{"formula": "BaTa₂Se₄", "sg": "Pbcn", "xc": "r²SCAN+rVV10", "density ρ [g/cm³]": 7.78, "energy above the lowest-energy combination of other phases [meV atom⁻¹]": 50, "cohesive energy [eV atom⁻¹]": 5.54}
{"formula": "MgNbO3", "sg": "P-3c1", "xc": "r2SCAN meta-GGA", "density ρ [g/cm³]": 5.08, "energy above the lowest-energy combination of other phases [meV atom⁻¹]": 44, "cohesive energy [eV atom⁻¹]": 6.20}
{"formula": "BaCu9Al4", "sg": "Ima2", "xc": "r2SCAN meta-GGA", "density ρ [g/cm³]": 6.50, "energy above the lowest-energy combination of other phases [meV atom⁻¹]": 20, "cohesive energy [eV atom⁻¹]": 3.88, "density of states at the Fermi level [per eV per atom]": 0.39}
{"formula": "Ni₃Al₂", "sg": "I4/mmm", "xc": "r2SCAN meta-GGA", "density ρ [g/cm³]": 6.67, "energy above the lowest-energy combination of other phases [meV atom⁻¹]": 44, "cohesive energy [eV atom⁻¹]": 4.77, "density of states at the Fermi level [per eV per atom]": 0.46}
{"formula": "CoNi₂OsRh₂Pt₄", "sg": "P4mm", "xc": "r2SCAN meta-GGA", "density ρ [g/cm³]": 16.53, "cohesive energy [eV atom⁻¹]": 5.68, "density of states at the Fermi level [per eV per atom]": 0.853}
{"formula": "Cs4HfSeS3", "sg": "P-43n", "xc": "r²SCAN+rVV10", "density ρ [g/cm³]": 4.20, "energy above the lowest-energy combination of other phases [meV atom⁻¹]": 12, "cohesive energy [eV atom⁻¹]": 4.04}
{"formula": "Na2ZnSnO4", "sg": "Pc", "xc": "r2SCAN meta-GGA", "density ρ [g/cm³]": 4.21, "energy above the lowest-energy combination of other phases [meV atom⁻¹]": 122, "cohesive energy [eV atom⁻¹]": 4.01}
{"formula": "BeAl₂C₂", "sg": "P4̄m2", "xc": "r2SCAN meta-GGA", "density ρ [g/cm³]": 2.82, "energy above the lowest-energy combination of other phases [meV atom⁻¹]": 132, "cohesive energy [eV atom⁻¹]": 5.36}
{"formula": "Al3BC3", "sg": "P-3c1", "xc": "r2SCAN meta-GGA", "density ρ [g/cm³]": 2.66, "energy above the lowest-energy combination of other phases [meV atom⁻¹]": -31, "cohesive energy [eV atom⁻¹]": 5.91, "measured": "Al3BC3 (phase not stated): density = 2.58 g/cm³ (ceramic)"}
{"formula": "InSn₂Te₂Br", "sg": "P2₁/m", "xc": "r²SCAN+rVV10", "density ρ [g/cm³]": 5.93, "cohesive energy [eV atom⁻¹]": 3.10}
{"formula": "Cd16Ga15SbO16N16", "sg": "P1", "xc": "HSE06 hybrid DFT", "density ρ [g/cm³]": 6.55, "energy above the lowest-energy combination of other phases [meV atom⁻¹]": 152}
{"formula": "Sr₂Pd₂Au₁₅", "sg": "R3̄m", "xc": "r2SCAN meta-GGA", "density ρ [g/cm³]": 14.90, "energy above the lowest-energy combination of other phases [meV atom⁻¹]": 24, "cohesive energy [eV atom⁻¹]": 3.61, "density of states at the Fermi level [per eV per atom]": 0.30}
{"formula": "BaPdTe₂", "sg": "Cmcm", "xc": "r2SCAN meta-GGA", "density ρ [g/cm³]": 6.01, "energy above the lowest-energy combination of other phases [meV atom⁻¹]": 107, "cohesive energy [eV atom⁻¹]": 3.81}
{"formula": "magnesium thioaluminate", "sg": "R3̄m", "xc": "rev-vdW-DF2", "density ρ [g/cm³]": 2.37, "energy above the lowest-energy combination of other phases [meV atom⁻¹]": 42}
{"formula": "GdPaZr₄O₁₂", "sg": "C2/m", "xc": "r2SCAN meta-GGA", "density ρ [g/cm³]": 7.45, "energy above the lowest-energy combination of other phases [meV atom⁻¹]": 68, "cohesive energy [eV atom⁻¹]": 7.47}
{"formula": "Nb3GeC2", "sg": "P63/mmc", "xc": "r2SCAN meta-GGA", "density ρ [g/cm³]": 7.82, "energy above the lowest-energy combination of other phases [meV atom⁻¹]": 33, "cohesive energy [eV atom⁻¹]": 6.99, "density of states at the Fermi level [per eV per atom]": 0.46}
{"formula": "Ni3Ru2Al6", "sg": "I4/mmm", "xc": "r2SCAN meta-GGA", "density ρ [g/cm³]": 6.45, "energy above the lowest-energy combination of other phases [meV atom⁻¹]": 37, "cohesive energy [eV atom⁻¹]": 5.07, "density of states at the Fermi level [per eV per atom]": 0.25}
{"formula": "HfGe₄O₁₀", "sg": "Pnnm", "xc": "r2SCAN meta-GGA", "density ρ [g/cm³]": 7.06, "energy above the lowest-energy combination of other phases [meV atom⁻¹]": 39, "cohesive energy [eV atom⁻¹]": 5.51}
{"formula": "Zn8Ta7O24(PO4)", "sg": "Pm", "xc": "r²SCANh", "density ρ [g/cm³]": 6.52, "energy above the lowest-energy combination of other phases [meV atom⁻¹]": 96}
{"formula": "Ba2C7O", "sg": "C2/m", "xc": "r2SCAN meta-GGA", "density ρ [g/cm³]": 3.90, "energy above the lowest-energy combination of other phases [meV atom⁻¹]": 14, "cohesive energy [eV atom⁻¹]": 6.66, "density of states at the Fermi level [per eV per atom]": 0.22}
{"formula": "K₄Na₂LiAl₃Ge₂O₁₂", "sg": "P1", "xc": "r2SCAN meta-GGA", "density ρ [g/cm³]": 3.08, "cohesive energy [eV atom⁻¹]": 4.84}
{"formula": "MgCo₂Al₆O₁₂", "sg": "I4₁/amd", "xc": "r²SCAN+U+rVV10", "density ρ [g/cm³]": 4.16, "energy above the lowest-energy combination of other phases [meV atom⁻¹]": 0}
{"formula": "Hf₂HgPbN", "sg": "P3m1", "xc": "r2SCAN meta-GGA", "density ρ [g/cm³]": 13.43, "cohesive energy [eV atom⁻¹]": 4.88, "density of states at the Fermi level [per eV per atom]": 0.557}
{"formula": "Ni₃AuN", "sg": "Pm3̄m", "xc": "r2SCAN meta-GGA", "density ρ [g/cm³]": 11.71, "energy above the lowest-energy combination of other phases [meV atom⁻¹]": -41, "cohesive energy [eV atom⁻¹]": 4.48, "density of states at the Fermi level [per eV per atom]": 0.77}
{"formula": "CsSe₃S₃", "sg": "P1̄", "xc": "r²SCAN+rVV10", "density ρ [g/cm³]": 3.56, "cohesive energy [eV atom⁻¹]": 2.91}
{"formula": "CaCoPt5Sb", "sg": "P4/mmm", "xc": "r2SCAN meta-GGA", "density ρ [g/cm³]": 15.29, "energy above the lowest-energy combination of other phases [meV atom⁻¹]": 141, "cohesive energy [eV atom⁻¹]": 5.14, "density of states at the Fermi level [per eV per atom]": 0.35}
{"formula": "V₃IrAl₂", "sg": "P6/mmm", "xc": "DFT (PBEsol)", "density ρ [g/cm³]": 8.02, "energy above the lowest-energy combination of other phases [meV atom⁻¹]": 149, "density of states at the Fermi level [per eV per atom]": 0.77}
{"formula": "Cs₂MgGeTe₄", "sg": "Fddd", "xc": "r²SCAN+rVV10", "density ρ [g/cm³]": 4.32, "cohesive energy [eV atom⁻¹]": 3.03}
{"formula": "caesium hexafluorotantalate", "sg": "R3̄", "xc": "r2SCAN meta-GGA", "density ρ [g/cm³]": 4.90, "energy above the lowest-energy combination of other phases [meV atom⁻¹]": -65}
{"formula": "Ga6Sb4O15", "sg": "P63mc", "xc": "r2SCAN meta-GGA", "density ρ [g/cm³]": 5.61, "cohesive energy [eV atom⁻¹]": 4.53}
{"formula": "Cs₈PdI₆", "sg": "P4/mmm", "xc": "r²SCAN+rVV10", "density ρ [g/cm³]": 4.48, "energy above the lowest-energy combination of other phases [meV atom⁻¹]": 48, "cohesive energy [eV atom⁻¹]": 2.69}
{"formula": "Nd₄Sm₂O₉", "sg": "C2/m", "xc": "r2SCAN meta-GGA", "density ρ [g/cm³]": 7.27, "energy above the lowest-energy combination of other phases [meV atom⁻¹]": 5}